Task: estimate the rigid-ion Morse (force field) result for CaZnO2 (space group P-4m2).
Answer: volume per atom 14.6 Å3/atom

Task: estimate the MACE-MPA-0+D3(BJ) (machine-learned potential) result for Sc2TaNbO8 (space group I-4).
Answer: volume per atom 11.0 Å3/atom

Task: estimate the MACE-MPA-0 (machine-learned potential) result for CuZr (space group Cm) (biaxial ε∥ = +3%, (010) plane).
Answer: energy relative to the unstrained structure 9.411 meV per atom and direction-averaged in-plane stress σip (positive for tension) 2.683 GPa

Task: estimate the PET-OMat-S (machine-learned potential) result for HfSiCSn (space group P3m1).
Answer: lowest Γ-point phonon frequency excluding acoustic modes (imaginary reported as negative) -47.41 cm^-1

Q: What does WC give for TaNb3As2Bi2 (space group Pmm2) (+4.5% uniaxial strain parallel to [001])?
A: The energy relative to the unstrained structure is 14.23 meV per atom and the tension-positive uniaxial stress is 4.827 GPa.

Q: What does PBE+D3(BJ) give for TaMoSe4 (space group Pmmn) (remark: doubtful)?
A: The density of states N(E) averaged over approximately EF ± 0.4 eV is 0.481 states/eV per atom.

Q: What does DFT (PBEsol) give for ScZnAlO4 (space group R3m) (biaxial ε∥ = -1.2%, (0001) plane)?
A: The conduction-band effective mass is 0.41 mₑ.

Q: What does HSE06 hybrid DFT give for sodium ferrite (space group R-3m) (in the ferromagnetic phase)?
A: The magnetic moment per atom is 0.25 μ_B/atom.

Task: estimate the DFT (PBE) result for RhAgCd4 (space group I4/mmm).
Answer: lowest Γ-point phonon frequency excluding acoustic modes (imaginary reported as negative) 22.62 cm^-1

Q: What does DFT-LDA give for BaSrHfTiO6 (space group P4/mmm) (remark: doubtful: it includes the strain energy of another functional's geometry)?
A: The energy relative to the P42/mmc ordering is -5.162 meV per atom.

Q: What does DFT (PBEsol) give for BaCaSb4 (space group Pm) (biaxial ε∥ = -3%, (100) plane)?
A: The theoretical band-gap energy is 0.00 eV.

Q: What does r2SCAN+D3(BJ) give for MoReS4 (space group Pm) (-1% uniaxial strain parallel to [100])?
A: The density of states N(E) averaged over approximately EF ± 0.2 eV is 0.499 states/eV per atom, the energy relative to the unstrained structure is 0.843 meV per atom and the tension-positive uniaxial stress is -1.465 GPa.

Task: estimate the PBE+U result for CaFe2B2O6 (space group I4/mcm).
Answer: formation energy -2.44 eV per atom

Task: estimate the RPBE result for Y2O3 (space group R-3c) (remark: doubtful: it includes the strain energy of another functional's geometry).
Answer: formation energy -3.37 eV per atom
When Y2O3 (C-type (bcc), Ia-3) is measured, the formation enthalpy is -1906 kJ/mol (298.15 K).

Q: What does DFT (PBEsol) give for MgScGe2 (space group Amm2) (+1.6% biaxial strain in the (001) plane, other dimensions held)?
A: The density of states N(E) averaged over approximately EF ± 0.2 eV is 0.473 states/eV per atom, the ⟨vF⟩ is 4.186 10⁵ m/s, the energy relative to the unstrained structure is 5.516 meV per atom and the direction-averaged in-plane stress σip (positive for tension) is 2.937 GPa.

Task: estimate the DFT (PBEsol) result for silica (space group P6222) (biaxial ε∥ = +1%, (0001) plane).
Answer: lattice constant a 5.134 angstrom, unit cell dimension c 5.495 angstrom, ρ_calc 2.386 g/cm^3, mean nearest-neighbour (NN) spacing 1.619 angstrom, minimum first-shell distance around Si 1.619 angstrom and first-shell Si bond distance (max.) 1.619 angstrom
In the lab, unstrained SiO2 (β-quartz, P6222) shows a = 5.01, c = 5.47 Å and a density of 2.53 g/cm³.

Task: estimate the DFT (PBEsol) result for W6RhPt (space group P4/mmm).
Answer: ρ_calc 19.06 g/cm^3, mean nearest-neighbour (NN) spacing 2.777 angstrom, lattice constant a 3.937 angstrom, unit cell dimension c 7.876 angstrom and average distance from the Rh site to its 12 nearest neighbors 2.778 angstrom

Task: estimate the MACE-MPA-0+D3(BJ) (machine-learned potential) result for Cu2InGaO4 (space group P-3m1) (+1% uniaxial strain along [0001]).
Answer: volume per atom 12.7 Å3/atom

Q: What does r2SCAN+D3(BJ) give for YSc2AlN4 (space group I4/mmm)?
A: The Debye temperature from elastic wave velocities is 816.3 K.

Task: estimate the r2SCAN+D3(BJ) result for Mo4Se5S3 (space group Cm) (-0.5% uniaxial strain along [010]).
Answer: lattice constant a 11.27 angstrom, unit-cell parameter b 6.473 angstrom, unit cell dimension c 7.466 angstrom, ρ_calc 6.209 g/cm^3, mean nearest-neighbour (NN) spacing 2.450 angstrom and minimum first-shell distance around Mo 2.396 angstrom

Q: What does PET-OMat-S (machine-learned potential) give for Ag3Cu3Sn2 (space group Pmm2) (remark: without LO-TO splitting)?
A: The top zone-centre optical mode is 176 cm^-1.

Task: estimate the DFT-LDA result for cobalt disilicide (space group I4/mmm).
Answer: D(EF) 0.286 states/eV per atom, ⟨vF⟩ 6.872 10⁵ m/s, modulus of rigidity (Hill average) 84.90 GPa, polycrystalline Young's modulus (Hill) 223.0 GPa, energy difference ΔE with respect to the fluorite structure 366.6 meV per atom and Poisson's ratio from the Hill-averaged bulk and shear moduli 0.313
In the lab, CoSi2 (Fm-3m) shows a Young's modulus of 160 GPa.

Q: What does r2SCAN meta-GGA give for strontium (space group C2/m) (remark: doubtful: differences from other cells or methods may come from unequal k-meshes, smearings or other settings)?
A: The B0 is 13 GPa.
When Sr (fcc, Fm-3m) is measured, the bulk modulus is 12 GPa.

Task: estimate the DFT (PBEsol) result for W2MoGe2Si4 (space group C2/m).
Answer: density of states N(E) averaged over approximately EF ± 0.2 eV 0.119 states/eV per atom

Q: What does HSE06@PBE give for Sr2HfSnO6 (space group P4/mmm)?
A: The theoretical band-gap energy is 4.47 eV.

Q: What does DFT-LDA give for SnGeO2 (space group P4mm) (remark: doubtful: it includes the strain energy of another functional's geometry)?
A: The energy relative to the P4/nmm ordering is 6.017 meV per atom.

Task: estimate the SCAN result for Hf2CoNi2Si4 (space group Imm2) (under an applied pressure of 2.5 GPa).
Answer: density of states N(E) averaged over approximately EF ± 0.2 eV 0.590 states/eV per atom

Task: estimate the LDA (VWN) result for Fe2PtPd (space group Cmmm).
Answer: density of states N(E) averaged over approximately EF ± 0.2 eV 0.678 states/eV per atom, ⟨vF⟩ 4.182 10⁵ m/s, near-EF spin polarization -42.67 % and largest single-site spin moment (m_max) 2.839 μ_B

Q: What does PET-OMAD-S (machine-learned potential) give for In2Al2N3P (space group Pmm2)?
A: The volume per atom is 14.8 Å3/atom.

Q: What does optB86b-vdW give for NaScHf2O6 (space group I-42m)?
A: The theoretical minimum vertical band gap is 3.159 eV.

Q: What does GLLB-SC give for MgZnSc4O8 (space group F-43m) (-1.2% uniaxial strain parallel to [001])?
A: The theoretical band-gap energy is 6.54 eV.

Task: estimate the DFT (PBEsol) result for TaMo3As4 (space group P-6m2).
Answer: volume per atom 16.2 Å3/atom